DFT results

Calculations on the reaction HCHO* → HCO* + H* on Ru(0001) precovered with 2.9 TMM per nm² (1.02 nm² cell, tmm: trimethylenemethane) with harmonic transition-state theory on r2SCAN+rVV10//rev-vdW-DF2 (remark: the same calculation in rev-vdW-DF2 missed its lab check on clean surfaces' barriers; any barrier to entering the layer is left out) yield a decadic logarithm of the reactive sticking coefficient at 300 °C in the absence of blocking by the layer of 0.0. With RPBE//rev-vdW-DF2, we obtain for TiI adsorbed on Al-terminated γ-TiAl(110) precovered with 17.5 Al per nm² (1.37 nm² cell) (remark: the same calculation in rev-vdW-DF2 missed its lab check on clean surfaces) a formation energy, ΔE_form, using solid Ti, HI gas and H2 gas as references of -1.45 eV and a change in E_ads with respect to the pristine surface (positive = less strongly bound) of 0.12 eV. With r2SCAN+rVV10, we obtain for a bilayer of GaSe-type GaInS2 (S-Ga-In-S from the bottom) on ZrS2 sliding from AbC AccA to AbC BaaB stacking (sites lettered from the bottom, anions in capitals, strained to a common lattice) (remark: not checked against measurements) a unit cell length a of 3.693 Å, a biaxial strain in the ZrS2 layer of 0.45 %, a biaxial strain of the GaSe-type GaInS2 (S-Ga-In-S from the bottom) layer of -0.44 %, a magnitude of the electrostatic potential step across a lone GaSe-type GaInS2 layer on this lattice of 0.424 V, a change in the potential step ΔV = V(vacuum above) − V(vacuum below) of -33.5 mV and a switchable 2D polarisation (half the magnitude of the change in vertical dipole per unit area) of 0.148 pC/m. Calculations on F out-diffusion at Sc-terminated ScSi(010) (axes c < a < b, 1.7 F atoms/nm², from its most stable site 2.15 to 4.3 Å deep to that up to 2.15 Å deep) with BEEF-vdW on rescaled rev-vdW-DF2 geometries (remark: not checked against measurements) yield an overall energy barrier without zero-point correction of 1.75 eV.